Crystal  Symmetry  Theory  Static dielectric constant
trigonal SrCa₂Sb₂  P-3m1  r²SCAN+rVV10  12.5
monoclinic TlPb₂BiTe₄  C2/m  r²SCAN+rVV10  141.8
monoclinic NaOH·2H₂O  Cm  r²SCAN+rVV10  7.8
triclinic Li₆Zr₄S₁₁  P-1  r²SCAN  49.7
triclinic TlTaBr₅Cl₃  P1  r²SCAN+rVV10  13.8
triclinic Sr₃CaSi₂S₈  P1  r²SCAN  12.3
tetragonal Tl₂PdCl₄  P4/mmm  r²SCAN  11.4
Ca3B2N4  R-3  r²SCAN  14.2
orthorhombic ZnBe₂Cl₆  Ibam  r²SCAN+rVV10  3.9
hexagonal CsLuO₂  P6₃/mmc  HSE06  16.8
Ho3ScO6  R-3  r²SCAN  12.7
CaMg2Ga2N4  Cm  r²SCAN  16.5
rhombohedral Li₂Pb₂Te₃  R-3m  r²SCAN  63.4
gamma-Na2BeF4  Pnma  r²SCAN+rVV10  3.8
trigonal RbTi₂N₃  P-3m1  PBEsol  100.8
K2GeO2S  C2/m  r²SCAN  7.0
orthorhombic Li₅I₂Br₃  Cmc2₁  r²SCAN+D4  4.8
orthorhombic Rb₂WSe₄ (rubidium tetraselenotungstate)  Pnma  r²SCAN+rVV10  7.4
rhombohedral cesium germanium chloride  -  r²SCAN+rVV10  11.0
rhombohedral K₄Nb₃SbO₁₂  R3m  r²SCAN  36.3
LiAgTe  P4/nmm  r²SCAN+rVV10  19.2
NaBeP  C2/m  HSE06  15.3
orthorhombic K₃Be₂(N₃)N₂  Aea2  r²SCAN  6.7
orthorhombic InHI₂  Immm  r²SCAN  15.5